Simulation summary

tetragonal intermetallic SrAg$_6$Sn$_2$ [P4/mmm], Pd$_\text{Ag}$ defect (14-fold site), substitution level 1/24 by PBEsol => substitutional energy -0.36 eV
monoclinic intermetallic In$_4$Bi [C2/m] by r2SCAN => density of states within about 0.2 eV of the Fermi energy 0.409 states/eV per atom
monoclinic Y$_3$BiTe$_2$ (yttrium bismuth telluride) [C2/m] by r2SCAN => density of states within about 0.4 eV of the Fermi energy 0.481 states/eV per atom, shear modulus (VRH average) 31.27 GPa, E$_{Hill}$ 80.44 GPa, Poisson's ratio from the Hill-averaged bulk and shear moduli 0.286, polycrystalline longitudinal sound velocity 3.939 km/s, polycrystalline transverse sound velocity 2.156 km/s
hexagonal NbSe$_2$ (niobium selenide) [P-6m2], Ir$_\text{Nb}$ defect (site 1 of 3), substitution level 1/12 by rev-vdW-DF2 => density of states within about 0.4 eV of the Fermi energy 0.650 states/eV per atom
Ti2Sn3Se10 [C2/m], sheet, 1 layer by rVV10 => E$_{form}$ -0.46 eV atom⁻¹
chalcopyrite CdGeAs$_2$ [I-42d], Bi$_\text{Ge}$ defect, substitution level 1/10 by HSE06 => substitutional energy 1.36 eV
Y$_2$PtSi (yttrium platinum silicide), (001) surface slab, around 7 Å in thickness, indices relative to the ordered structure's axes by HSE06 => workfunction 2.51 eV
tetragonal Ba$_3$Rh$_2$O$_7$ (barium rhodium oxide) [I4/mmm] by PBEsol => density of states within about 0.4 eV of the Fermi energy 0.699 states/eV per atom, degree of spin polarisation around E$_F$ -16.37 %, maximum atom-resolved spin moment 0.451 Bohr magnetons
orthorhombic MgTe (magnesium telluride) [Pmmn], (010) facet, 21.0 Å thick film by PBEsol => electron affinity 3.44 eV
ScGeSbTe4 [Cm], neutral Cu interstitial, 42-atom cell, from the pure elements by vdW-DF-cx (remark: doubtful: it includes the strain energy of another functional's geometry) => formation energy E$_f$ 0.16 eV
tetragonal intermetallic Mg$_3$Ag$_7$Ga$_2$ [I4/mmm], V$_\text{Ga}^{0}$ defect, 24-atom cell, μ$_i$ = μ$_i$(pure element) by BLYP (remark: doubtful: it includes the strain energy of another functional's geometry) => formation energy E$_f$ 0.27 eV
hexagonal CuTiGe (copper titanium germanide) [P6$_3$mc], V$_\text{Cu}^{0}$ defect, 36-site supercell by r2SCAN => average outward movement of the atoms coordinating the defect site -0.068 Å, displacement d$_{max}$ of the most displaced host atom 0.164 Å
rhombohedral CaMn$_2$SnO$_6$ (calcium manganese tin oxide) [R3], Co$_\text{Mn}$ defect (site 2 of 2), substitution level 1/8 by BEEF-vdW => total spin moment per cell 30 Bohr magnetons, maximum atom-resolved spin moment 4.364 Bohr magnetons
ZrAu [P4/mmm], Ag substituting for Au, 1 in 16 by HSE06 => substitutional energy 0.91 eV
tetragonal intermetallic LaZnAl [P4/nmm], Y$_\text{La}$ defect, with 25% yttrium by v2-sregTM => density of states within about 0.4 eV of the Fermi energy 0.813 states/eV per atom
hexagonal MnFe$_6$Ge$_6$ (manganese iron germanide) [P6/mmm], Ga$_\text{Ge}$ defect (site 1 of 3), with 16.7% gallium by PBEsol+DMFT => long-time d-shell moment in the paramagnet (maximum over sites) 3.500 Bohr magnetons, largest equal-time local magnetic moment of any d shell 3.653 Bohr magnetons
TiPtTe4 [P-3m1], Bi substituting for Te (next to 3 Ti), 1 in 16 by r2SCAN (remark: doubtful: it includes the strain energy of another functional's geometry) => substitutional energy 1.17 eV
YMn2Si2 [I4/mmm] by PBEsol+SOC => density of states within about 0.2 eV of the Fermi energy 0.538 states/eV per atom, maximum atom-resolved spin moment 1.784 Bohr magnetons, magnitude of the largest atomic orbital magnetic moment 0.028 Bohr magnetons; vs measured: ordered moment = 2.4 μB (for Mn)
monoclinic BaLaAuTe$_3$ (barium lanthanum gold telluride) [P2$_1$/m], Li$_\text{i}^{0}$ defect, 24-site supercell by PBEsol => displacement d$_{max}$ of the most displaced host atom 2.271 Å
hexagonal Zr$_2$InN (zirconium indium nitride) [P6$_3$/mmc], W$_\text{Zr}$ defect, substitution level 1/16 by HSE06 => substitutional energy 3.20 eV
trigonal Cd$_4$Hg$_2$Se$_3$Te$_3$ [P3m1], Ag$_\text{Hg}$ defect (next to 1 Se and 3 Te), substitution level 1/6 by optB88-vdW (remark: doubtful) => total spin moment per cell 0.001 Bohr magnetons, maximum atom-resolved spin moment 0.000 Bohr magnetons
orthorhombic IrAlO$_4$ (iridium aluminum oxide) [Cmmm], (100) facet, 6.2 Å thick film by HSE06 => calculated energy gap 0.00 eV
AlB2-type VB$_2$, Cl$_\text{B}$ defect, substitution level 1/16 by LDA => density of states within about 0.4 eV of the Fermi energy 0.468 states/eV per atom
Pt5Pd [P4/mmm] by r2SCAN-L (remark: doubtful: it includes the strain energy of another functional's geometry) => E$_{form}$ 0.00 eV atom⁻¹